Simulation summary

| compound | system | method | remark | result |
|---|---|---|---|---|
| the reaction AlH(CH3)2Cl* + Rh(CO)2* → Al(CH3)2Cl* + RhH(CO)2* on Al/Rh-terminated RhAl(110) | - | harmonic transition-state theory on optB88-vdW//rev-vdW-DF2 | the same calculation in rev-vdW-DF2 missed its lab check on barriers; a bond is so stretched that an adsorbate may be little more than its pieces; the saddle has no imaginary mode on a rigid slab; the barrier may be far too high, as the path may not begin at the reactant's lowest pose | 200 °C forward rate constant per site at unit coverages, log10(k/s⁻¹) 3.3; 300 °C forward rate constant per site at unit coverages, log10(k/s⁻¹) 4.9; 400 °C forward rate constant per site at unit coverages, log10(k/s⁻¹) 6.0 |
| NH on the Si-terminated (111) surface of CoSi2 | - | rev-vdW-DF2 | this method missed its lab check | formation energy (reference species: NH3(g), H2(g)) 0.29 eV |
| gaseous MgMe | name: methylmagnesium | ωB97M-V without VV10//ωB97X-D3(BJ) | - | μ 1.06 D |
| near-interfacial O_i defect in an a-Al2O3/a-InGaZn4O7 stack | 0.3 Å into the amorphous Al2O3 from interface 2, bonded to 1 Al + 1 O at charge 0, bonded to 2 Al + 1 Ga at charge -2 | r2SCAN | one site in one model; not converged with the cell's size; the same calculation in HSE06 missed its lab check | effective electron correlation energy, U_eff, of the defect in charge state -1 -0.11 eV |